Task: estimate the PBEsol on HSE06 geometries result for a nearest-neighbor W_{Hf}–V_{O} pair in monoclinic hafnium oxide (P21/c, No. 14) (charge 0, spin 1, on the O site with 4 Hf at a mean 2.20 Å, about C1 symmetry, nucleus: W with 6 O at 2.06 to 2.19 Å, part of the defect and with the most spin) (remark: transition-metal guests' couplings missed their lab check; much of the isotropic part may be the PAW potential's error; the PAW potential made test molecules' isotropic parts too large; the orbital term is left out, and may be large; the isotropic part lacks core polarization).
Answer: isotropic component of the ¹⁸³W hyperfine interaction -87.6 MHz

Task: estimate the transition-state theory on ωB97M-V//r2SCAN+rVV10 with a CCSD(T) cluster correction result for the etch step (*O)SiF3 + HF(g) + NH3(g) → *OH + NH3(g) + SiF4(g) (HF breaking the last Si-O back bond, with NH3 as the proton's relay; once the site has reacted with 2 HF) on α-cristobalite SiO2(101) with 4.9 single silanols per nm² (1.63 nm² cell) (remark: r2SCAN+rVV10 missed its lab check on barriers; a higher saddle may lie on the way; a lower path may exist; the products lie above the transition state).
Answer: log10 of the first-order rate constant in s⁻¹ for reaction of the adsorbed reactant at 25 °C -0.2, log10 of the first-order rate constant in s⁻¹ for reaction of the adsorbed reactant at 250 °C 5.5 and log10 of the first-order rate constant in s⁻¹ for reaction of the adsorbed reactant at 600 °C 8.6

Q: What does HSE06 on r2SCAN+rVV10 geometries give for tetragonal (P42/nmc) Hf0.5Zr0.5O2 with Ba on 3.12% of the cation sites and compensating vacancies on 1.56% of the O sites (clamped to the polar phase's (001) plane at 0% biaxial strain, in its own lowest orientation, one quasi-random Zr16Hf15BaO63 cell) (remark: the same calculation in r2SCAN+rVV10 missed its lab check; the tetragonal cell is distorted, and is tetragonal only on average)?
A: The energy above the polar Pca2_1 film is 55.0 meV per formula unit.

Task: estimate the DFT (r2SCAN) result for Li at the Σ5 (310)[001] symmetric tilt grain boundary in bcc Mo (substituting on the most compressed Mo site, one solute atom per 0.78 nm²) (remark: this method missed its lab check).
Answer: dopant or impurity segregation energy, bulk Mo substitutional site as zero (negative if trapped) 0.06 eV

Q: What does r2SCAN+rVV10 give for a parallel bilayer of WSi2N4 with its upper layer shifted 1/6 of the cell's long diagonal from AbBcBbA AbBcBbA stacking (under a vertical pressure of 2 GPa, sites lettered from the bottom, anions in capitals, AbBcBbA BcCaCcB is at 1/3) (remark: not checked against measurements)?
A: The energy (enthalpy) relative to AbBcBbA BcCaCcB stacking is 60.16 meV per unit cell, the d_int (distance between the layers' facing atomic planes) is 3.070 Å and the Δφ (electrostatic potential in vacuum, above minus below) is 43.1 mV.

Q: What does RPBE//rev-vdW-DF2 give for the reaction Cu(Me-amd)* → Cu* + Me-amd* on Al/Cu-terminated η2-CuAl(001) (axes b < c < a) (Me-amd: N,N'-dimethylacetamidinate)?
A: The intrinsic activation energy of the surface step, from the adsorbed reactant is 0.34 eV and the apparent activation energy relative to the gas-phase reactant is -2.75 eV.

Q: What does binary-encounter-Bethe (BEB) theory on G0W0 levels//ωB97X-D3(BJ) give for gaseous InMe(NMe2) (name: (dimethylamido)(methyl)indium) (remark: not checked against measurements)?
A: The total ionization cross section at an incident electron energy of 50 eV is 16.4 Å², the total ionization cross section at an incident electron energy of 70 eV is 17.2 Å², the total ionization cross section at an incident electron energy of 100 eV is 16.6 Å², the total ionization cross section at an incident electron energy of 200 eV is 13.3 Å², the total ionization cross section at an incident electron energy of 500 eV is 7.88 Å² and the total ionization cross section at an incident electron energy of 1000 eV is 4.82 Å².

Q: What does LC-ωPBE-D3(BJ)/SMD//B3LYP-D4 with no outer waters give for the electrode reaction [WOF(OH)3]⁻ + H2O + H⁺ + e⁻ ⇄ [WF(OH)4(H2O)]⁻ (aqueous) (remark: the same calculation in ωB97M-V/SMD missed its lab check; the method's mean absolute error on like measurements is 0.44 V)?
A: The standard reduction potential E° versus the standard hydrogen electrode is -1.16 V.

Q: What does binary-encounter-Bethe (BEB) theory on G0W0 levels//ωB97X-D3(BJ) give for gaseous Si(NH2) (name: amidosilicon) (remark: not checked against measurements)?
A: The total ionization cross section at an incident electron energy of 50 eV is 6.90 Å², the total ionization cross section at an incident electron energy of 70 eV is 6.87 Å², the total ionization cross section at an incident electron energy of 100 eV is 6.37 Å², the total ionization cross section at an incident electron energy of 200 eV is 4.75 Å², the total ionization cross section at an incident electron energy of 500 eV is 2.67 Å² and the total ionization cross section at an incident electron energy of 1000 eV is 1.59 Å².

Q: What does hybrid DFT (HSE06) give for F on O's site next to a vacancy of O in wurtzite BeO (P63mc) (in the lowest form on its migration path) (remark: a rival form or path lies close; not checked against measurements)?
A: The lowest principal value of the elastic dipole tensor for q = +1, E_F = E_VBM (positive = expansive) is -2.9 eV, the intermediate principal component of the defect elastic dipole in charge state +1, Fermi energy at the valence-band maximum, positive for a defect that expands the host is -1.8 eV and the largest elastic dipole eigenvalue at charge +1, Fermi energy at the valence-band maximum (positive if the lattice expands) is 5.4 eV.

Task: estimate the DD-PBE0 on HSE06 geometries result for Ga on Al's site next to Li on Al's site in wurtzite AlN (P63mc) (charge 0, spin 1, about Cs symmetry, nucleus: Al with 4 N at 1.87 to 1.92 Å, 1.92 Å from the atom with the most spin).
Answer: e²qQ/h of ²⁷Al 6.27 MHz and spin density integrated over the atom's Voronoi cell 0.000 electrons

Task: estimate the optB88-vdW on rev-vdW-DF2 geometries result for an ordered monolayer of the sulfonic acid C8H18O3S (R-SO3H → RSO3* + ½ H2, R = octyl) on clean NiAl(110) surface (remark: this kind of calculation missed its lab check).
Answer: more stable of the coverages 3.46 and 4.33 by energy per molecule 4.33 molecules/nm²

Task: estimate the rev-vdW-DF2 result for solid Pt(C8H8F6NO2)2 (C8H8F6NO2 has SMILES COCCN=C(C=C([O-])C(F)(F)F)C(F)(F)F) (molecular crystal, P-1, Z = 2 per primitive cell, hypothetical packing taken from the Pd analogue, ordered model of a disordered structure) (remark: this method missed its lab check on differences between like compounds).
Answer: ΔZPVE (solid → vapor) -4.5 kJ mol⁻¹

Task: estimate the RPBE on r2SCAN geometries result for vacancy-mediated migration of gold in tetragonal Ru2Al3 (I4/mmm, No. 139) (from substitutional Au on the Al sublattice plus an Al vacancy, the most stable pair having Au on an Ru site) (remark: not checked against measurements; an upper bound; activation energies built on it missed their lab check).
Answer: activation energy for migration within the (001) plane 1.11 eV, upper-bound activation energy for migration in three dimensions 2.37 eV and highest transition-state energy among the impurity hops, referenced to the ground-state impurity–vacancy complex 0.18 eV

Q: What does hybrid DFT (HSE06) give for W replacing Ga near the interface of an amorphous HfO2 layer on amorphous InGa3Zn2O8 (at a depth of 0.9 Å in amorphous InGa3Zn2O8 from interface 2, 4-fold coordinated by O) (remark: one site in one model; one charge is only metastable; the glass itself may hold the carrier; includes a wider rearrangement of the stack)?
A: The (+2/+1) charge transition level above the VBM of amorphous InGa3Zn2O8 is 3.65 eV, the thermodynamic transition level (+2/+1), energy below the conduction band minimum of amorphous InGa3Zn2O8 is -0.79 eV, the (+2/+1) charge transition level above the VBM of amorphous HfO2 is 3.56 eV, the thermodynamic transition level (+2/+1), energy below the conduction band minimum of amorphous HfO2 is 1.99 eV, the (+2/0) charge transition level above the VBM of amorphous InGa3Zn2O8 is 3.46 eV and the thermodynamic transition level (+2/0), energy below the conduction band minimum of amorphous InGa3Zn2O8 is -0.60 eV.

Task: estimate the DFT (r2SCAN) result for a Ga atom (bonded to 4 O; 3.06 Å from the defect) at interstitial H (charge +1; as a hydroxyl; nearest metals Ga at 2.4 Å, Ga at 2.5 Å, Ga at 2.9 Å, In at 3.0 Å and Ga at 3.1 Å) in amorphous In-Ga oxide (In:Ga = 1:5) (remark: not checked against measurements; a learned potential made the glass; includes a lasting rearrangement of the glass; without the cell's charged background, about 0.2 eV higher per unit of positive charge; with the core hole its sign may differ).
Answer: initial-state chemical shift of the Ga 1s binding energy from its mean in the defect-free film -0.10 eV and ΔE_B(Ga 1s, initial state) with respect to the same site in the defect-free cell -0.16 eV

Q: What does harmonic transition-state theory on optB88-vdW//rev-vdW-DF2 give for the dissociation of adsorbed SiClF3 into adsorbed SiF3 and Cl on the Co/Si-terminated CoSi2(110) surface (remark: the same calculation in rev-vdW-DF2 missed its lab check on barriers)?
A: The log10 k_f(200 °C) in s⁻¹ is 5.9, the log10 k_f(300 °C) in s⁻¹ is 7.0, the log10 k_f(400 °C) in s⁻¹ is 7.7, the log10(k_rev/s⁻¹) at 300 °C, per site at unit coverages is 1.0 and the log10 of the reactive sticking probability at 300 °C is -5.8.

Task: estimate the rev-vdW-DF2 result for Hf(NH3)Cp2Cl2 adsorbed on Hf/N-terminated HfN(100) (remark: some starts fell apart, so it may be short-lived).
Answer: q_ads (Bader) -1.28 e, work-function difference between the surface with and without the adsorbate, one adsorbate per 1.54 nm² -0.13 eV and highest adsorbate normal-mode frequency (harmonic approximation) 3462 1/cm

Task: estimate the rev-vdW-DF2 on r2SCAN+rVV10 geometries result for the reaction Al-O + NH3 → Al-NH2 + H-O of one molecule with one Al-O bond in Al2SiO5 with an amorphous structure (via the lowest-energy TS located among the bonds studied) (remark: barely checked against measurements; a learned potential made the glass; probably about 0.2 eV too low, to judge by coupled cluster on molecules; the search is unsure in glasses with a metal; the attacked bond doesn't fully break; includes the molecule's move from another atom, where it may react more easily).
Answer: barrier height from the molecule's lowest-energy configuration adjacent to the bond 1.40 eV

Task: estimate the r2SCAN ΔSCF result for an O atom (neighbours Zn at 1.90 Å (which has 3 O), Zn at 2.01 Å (4 O), Zn at 2.02 Å (4 O), Zn at 2.04 Å (4 O); 2.41 Å from the defect) at an O vacancy (charge +2; the missing O was bonded to 4 Zn; nearest metals Zn at 1.9 Å, Zn at 2.1 Å, Zn at 2.4 Å, Zn at 2.9 Å and Zn at 2.9 Å) in amorphous In-Zn oxide (In:Zn = 1:3) (remark: not checked against measurements; a learned potential made the glass; without the cell's charged background, about 0.2 eV higher per unit of positive charge).
Answer: O 1s BE shift vs. mean O BE of the defect-free film 0.34 eV

Q: What does transition-state theory on PBEsol with r2SCAN+rVV10's prefactor give for a single Ni adatom on 3% biaxially tensile-strained Ir(111) (remark: not checked against measurements)?
A: The hopping rate per path in the easiest direction at 25 °C is 2.1e+06 s⁻¹, the hopping rate per path in the easiest direction at 100 °C is 3.8e+07 s⁻¹, the hopping rate per path in the easiest direction at 250 °C is 1e+09 s⁻¹ and the hopping rate per path in the easiest direction at 400 °C is 6.5e+09 s⁻¹.

Task: estimate the rev-vdW-DF2 result for the reaction Rh(cod)(Cp)* + O* → Rh(cyclo[CCHCHCHCH])(cod)* + OH* on Rh(111) precovered with 7.6 O per nm² (1.57 nm² cell, cod: 1,5-cyclooctadiene) (remark: this method missed its lab check on clean surfaces' barriers; the layer rearranges into a higher form than its reference, and a lower one may exist; the layer has a lower arrangement that the search missed; the search may have missed a lower arrangement of the layer).
Answer: E_TS − E_IS, with the reactants adsorbed separately as the initial state 0.63 eV

Task: estimate the hybrid DFT (HSE06) result for a nearest-neighbor Si_{Hf}–Y_{Hf} pair in tetragonal HfSiO4 (hafnium silicate) (I41/amd, No. 141) (charge -2, spin 1/2, about C1 symmetry, nucleus: O with 1 Si at 1.59 Å and 1 Hf at 2.08 Å, 2.72 Å from the atom with the most spin).
Answer: N_p↑ − N_p↓ in the atom's PAW sphere 0.025 electrons

Q: What does HSE06 ΔSCF on r2SCAN geometries give for Pd on Mg's site in MgO (Fm-3m) (charge +2, atom: O with 1 Pd at 2.03 Å and 5 Mg at 2.14 to 2.25 Å, 2.0 Å from the defect) (remark: such values missed their lab check)?
A: The O 1s core-electron binding energy shift (ΔCEBE) relative to the pristine lattice is 1.54 eV.

Task: estimate the rev-vdW-DF2 result for the reaction SiH3CH3* → CH3* + SiH3* on Si-terminated Mo3Si(110) precovered with 3.7 N(CH3)2 per nm² (supercell area of 1.35 nm²) (remark: this method missed its lab check on clean surfaces' barriers; the layer rearranges into a higher form than its reference, and a lower one may exist; the search may have missed a lower arrangement of the layer).
Answer: intrinsic activation energy of the surface step, from the adsorbed reactant 1.20 eV, transition-state energy relative to the separately adsorbed products 0.46 eV, apparent activation energy relative to the gas-phase reactant 0.16 eV and transition-state energy relative to that on the clean surface, both referenced to the gas phase 0.70 eV

Q: What does RPBE//rev-vdW-DF2 give for NH2 on Ti5Si3(0001) with mixed Si/Ti termination (supercell area of 1.44 nm²) (remark: not checked against measurements)?
A: The mean formation energy per adsorbate at 11.1 per nm², against NH3(g) and H2(g) is 0.09 eV.

Q: What does DFT (r2SCAN) give for a nearest-neighbor Bi_{Si}–Sb_{Si} pair in diamond cubic silicon (M_tot = 0 μ_B at q = +2, M_tot = 1 μ_B at q = +1) (remark: the pair isn't bound at some charges; depends on the cell's size; such barriers missed their lab check, and real ones can be far lower)?
A: The Marcus activation energy for electron capture by the defect in charge state +2 is 0.96 eV, the classical barrier for hole capture at charge state +1 (configuration-coordinate diagram) is 0.85 eV and the Marcus-theory energy barrier to hole capture, initial charge +1 is 2.13 eV.

Task: estimate the ωB97M-V/SMD//B3LYP-D4 result for the oxidative attack of peracetic acid on the Ge–Si bond of Ge(SiH3)(OH)F–SiH3 (a cluster mimicking SiGe) in aqueous medium (3 extra explicit H2O, [etchant] = 1 M, multistep oxidation, not the lowest path found) (remark: this method missed its lab check; ωB97M-V's barriers for Ge and SiGe are far above those from measured etch rates).
Answer: maximum Gibbs energy rise from the reactants or any minimum to a later transition state at 25 °C 76.4 kJ mol⁻¹

Q: What does r2SCAN with a full core hole give for an O atom (neighbours Ga at 1.87 Å (which has 4 O), Ga at 1.87 Å (4 O), Ga at 2.07 Å (3 O); 3.14 Å from the defect) at an O vacancy (charge 0; the missing O was bonded to 3 Ga; nearest metals Ga at 1.4 Å, Ga at 1.5 Å, Ga at 2.8 Å, Ga at 3.4 Å and Ga at 3.6 Å) in gallium zinc oxide (amorphous, 2 Ga per 1 Zn) (remark: such values missed their lab check; a learned potential made the glass; includes a lasting rearrangement of the glass)?
A: The chemical shift of the O K absorption edge onset vs. the same atom with the defect absent is -0.73 eV and the O K-edge absorption centroid shift relative to the same atom without the defect is -0.05 eV.

Task: estimate the DFT (LDA) result for Mg/W co-doped zinc-blende AlN (6.25% Mg and 2.08% W, as fractions of cation sites) (cell and ions relaxed to zero stress, single Al44Mg3WN48 SQS cell) (remark: the same calculation in HSE06 missed its lab check).
Answer: calculated VBM–CBM gap (counting any defect levels) 1.99 eV

Task: estimate the harmonic transition-state theory on RPBE//rev-vdW-DF2 result for RuO3(OH)(ads) → RuO4(ads) + H(ads) on the Ru(10-11) surface (remark: the barrier may be far too high, as the path may not begin at the reactant's lowest pose).
Answer: log10(k_rev/s⁻¹) at 300 °C, per site at unit coverages -1.0

Q: What does DFT (r2SCAN) give for Bi on B's site in cubic BAs (F-43m) (in its lowest form at each charge) (remark: not checked against measurements)?
A: The ΔV_rel (q = +1, E_F = E_V) is 29.6 Å^3, the defect relaxation volume in charge state +1 at E_F = E_CBM is 28.5 Å^3, the rate of change of the formation energy with equibiaxial tensile strain in (001), charge +1, Fermi level at the top of the valence band is -400 meV/% and the ∂E_form/∂ε for [110] uniaxial loading with free lateral relaxation, tensile strain positive, charge +1, Fermi energy at the VBM is -197 meV/%.